Simulation summary

NaFeF3 (Pnma), (100) surface, 5.7 Å film; hybrid DFT (HSE06); IP 5.3 eV
ordered In0.25Al0.75As0.25Sb0.75 (Cm, monoclinic), (010) surface plane, t_film = 8.7 Å; DFT-LDA; IP 5.1 eV
CsTiSeS2 (P-1), (100) surface, 10.8 Å film; DFT (PBEsol); IP 5.0 eV
GaInTe3 (P21/c, monoclinic), (001) surface plane, t_film = 22.1 Å; hybrid DFT (HSE06); IP 5.6 eV
AuBa2BrO2 (R-3m, rhombohedral), (11-20) surface plane, t_film = 8.6 Å; DFT (r2SCAN); IP 3.6 eV
ZrBrCl, Se substituting for Cl in a sheet, 8.33% Se; DFT (PBEsol) (remark: doubtful); IP 4.5 eV
InSiTe3, 2D slab; SCAN+rVV10; IP 5.5 eV
KLi2F3 (I4/mmm), (100) surface, 5.6 Å film; hybrid DFT (HSE06); IP 8.5 eV
As2In3P (Imm2, orthorhombic), (100) surface plane, t_film = 4.3 Å; hybrid DFT (HSE06); IP 5.6 eV
O3PbSn (C2/m, monoclinic), (100) surface plane, t_film = 6.3 Å; DFT (r2SCAN); IP 7.0 eV
scheelite-type O4RbRe, (001) surface plane, t_film = 6.5 Å; BEEF-vdW; IP 7.8 eV
tetragonal BH4K, (001) surface plane, t_film = 9.8 Å; HISS; IP 8.1 eV